Calculated properties

compound  space group  system  experimental value  functional  remark  result
Ni2ZnGa  No. 123  (110) slab, 6.1 Å slab  -  DFT (PBEsol)  -  specific surface energy 1.51 J/m2
half-Heusler ScAuSn  F-43m  (110) surface, 4.5 Å film  -  DFT (PBEsol)  -  electron affinity χ 3.82 eV
InScO3  No. 161  Ce substituting for In, sublattice concentration 1/8  -  DFT (PBE)  -  lattice parameter along the a axis 5.503 Å; c lattice constant 14.59 Å; mean distance between the dopant and its 6 nearest neighbours 2.355 Å; change in average atomic volume 1.433 %
GaSc3N4  No. 215  neutral Sc-site vacancy, supercell size: 32 atoms, reference: pure elements  -  DFT (PBEsol)  -  energy of formation 9.53 eV
ε-FeSi-type NiSi  -  -  NiSi (Pnma): formation enthalpy = -20.5 kcal/mol (298 K)  DFT-LDA  doubtful: it includes the strain energy of another functional's geometry  formation energy per atom -0.49 eV atom⁻¹
hexagonal close-packed Zn  -  (10-10) slab, 6.9 Å slab  Zn (P63/mmc): mean surface energy = 0.83 J/m² (at melting point)  PET-OMAD-S (machine-learned potential)  -  specific surface energy 0.68 J/m2
Nb2W2Mo  No. 12  (100) slab, 6.5 Å slab  -  DFT (PBEsol)  -  work function 3.12 eV
antiperovskite Na3OCl  -  -  -  PW91  -  calculated largest gap near EF 2.217 eV; calculated HOMO-LUMO gap 2.217 eV
In2SbCl  No. 187  freestanding sheet, layer count 1  -  rev-vdW-DF2  -  IP 4.80 eV
Th2SeS5  Pm  -  -  rVV10  -  formation energy per atom -1.64 eV atom⁻¹
HfSiC2  No. 156  Ga substituting for Si (site 1 of 2), sublattice concentration 1/18  -  DFT (PBEsol)  -  substitutional energy 1.83 eV
Hf2Zr2N3  No. 160  neutral Hf-site vacancy (3-fold site), 28-atom supercell, -0.8% in-plane biaxial strain, (0001)-oriented in the ordered crystal's frame  -  r2SCAN meta-GGA  doubtful  N(E) within ~0.4 eV of EF 0.407 states/eV per atom
InAlO3  Imma  N substituting for O (3-fold site), 16.7% N  -  DFT (PBE)  -  lattice parameter along the a axis 5.354 Å; unit-cell parameter b 7.733 Å; c lattice constant 5.117 Å; mean distance between the dopant and its 3 nearest neighbours 2.062 Å; change in average atomic volume 2.864 %
hexagonal close-packed Rh  -  (0001) slab, 13.2 Å slab  Rh (Fm-3m): work function = 4.98 eV (thermionic emission)  DFT (PBEsol)  -  work function 5.36 eV
ThCu2Ge2  No. 139  (100) slab, 6.2 Å slab  -  DFT (PBEsol)  -  work function 4.26 eV
Mn2Pd3Ni3  P-4m2  Ti substituting for Mn (next to 4 Ni and 8 Pd), 1 in 8  -  DFT (PBE)  -  N(E) within ~0.4 eV of EF 0.865 states/eV per atom; spin polarisation of the electronic states near the Fermi level -16.67 %; total spin moment ms of the cell 34.6 μ_B; highest spin moment of any atom 3.792 μ_B
Cu2InAlO4  P-3m1  Si substituting for Al, 1 in 4  -  DFT (PBE)  -  lattice parameter along the a axis 3.085 Å; c lattice constant 11.77 Å; mean distance between the dopant and its 6 nearest neighbours 1.891 Å; change in average atomic volume -0.152 %
GeBiSbTe4  No. 160  -  -  DFT-LDA  -  average volume per atom 30.4 A^3/atom
BaSrF4  No. 166  (11-20) slab, 6.4 Å slab  -  DFT (PBE)  -  electron affinity χ 1.01 eV
NaLiFe2As2  No. 99  P substituting for As (site 2 of 2), sublattice concentration 1/8  -  DFT (PBE)  -  N(E) within ~0.4 eV of EF 0.602 states/eV per atom
Mg6S3Te2Se  No. 157  (10-10) slab, 12.8 Å slab  -  DFT (PBE)  -  electron affinity χ 3.40 eV
LiAgTe  No. 216  -  -  GLLB-SC  -  calculated Eg^dir 1.573 eV
KMgScN2  No. 115  neutral Mg-site vacancy, supercell size: 40 atoms, reference: pure elements  -  DFT (PBEsol)  -  energy of formation 4.54 eV
ZnSiN2  No. 166  -  -  DFT (PBEsol)  -  εs 42.2